## AgAl2In3Se8 (P-4)
PET-OMAD-S+D3(BJ) (machine-learned potential) results
formation energy: -0.5 eV/atom

## Mn2Co8AlIn5 (No. 10)
SevenNet-0 (machine-learned potential) results
formation energy: 0.0 eV/atom

## SrMg2Ag4 (No. 139)
PBEsol results
formation energy: -0.2 eV/atom

## K7NaO4 (No. 44)
r²SCAN results
formation energy: -1.1 eV/atom

## CsTlZn2Sb2 (No. 164)
r2SCAN+SOC results
remark: doubtful: it includes the strain energy of another functional's geometry
formation energy: -0.3 eV/atom

## Ta16AlGa (No. 12)
r²SCAN results
remark: doubtful: it includes the strain energy of another functional's geometry
formation energy: 0.0 eV/atom

## Sc4PtIn3 (No. 123)
MACE-MPA-0 (machine-learned potential) results
formation energy: -0.6 eV/atom

## Ti2Ir3Sn2 (No. 160)
BEEF-vdW results
remark: doubtful: it includes the strain energy of another functional's geometry
formation energy: -0.5 eV/atom

## Cs2LaBiSe4 (No. 10)
PBEsol results
formation energy: -1.3 eV/atom

## Sn3SiGe (No. 74)
PET-OMAD-S (machine-learned potential) results
formation energy: 0.1 eV/atom

## CaMgAg4Au (No. 119)
LDA results
remark: doubtful: it includes the strain energy of another functional's geometry
formation energy: -0.3 eV/atom

## Hg4Mg8TeS7Se4 (No. 156)
r²SCAN results
remark: doubtful: it includes the strain energy of another functional's geometry
formation energy: -1.1 eV/atom